| compound | space group | case | functional | remark | result |
|---|---|---|---|---|---|
| monoclinic Zn2Fr2Te3 (010) | No. 12 | 4.5 Å film | HSE06 | doubtful: the cells may differ in a second way, such as a distortion that only some of them made, so their differences needn't come from the stated change | calculated smallest direct gap 2.759 eV |
| Mn4Co3Ni | I4/mmm | (100) surface, 6.0 Å film | HSE12 | - | work function 4.03 eV |
| tetragonal Au4RuSc5 | No. 123 | - | r2SCAN | - | density of states within about 0.2 eV of the Fermi level 0.571 states/eV per atom |
| rhombohedral Ti5Hf3N8 | No. 166 | O_N center (site 3 of 4), 12.5% O | BEEF-vdW | - | density of states within about 0.4 eV of the Fermi level 0.421 states/eV per atom |
| tetragonal Ga5AuTe8 | No. 111 | - | SCAN | - | formation energy -0.30 eV per atom |
| tetragonal SnMg4Sb (101) | No. 123 | 7.8 Å film | LDA | - | work function 3.89 eV |
| tetragonal In3WTi4 | No. 123 | - | r2SCAN | - | lattice constant a 3.216 Å; lattice constant c 14.17 Å |
| rhombohedral ZrLa6O12 | No. 148 | O_i^0 center, 38-atom cell | PBEsol | - | density of states within about 0.4 eV of the Fermi level 0.899 states/eV per atom |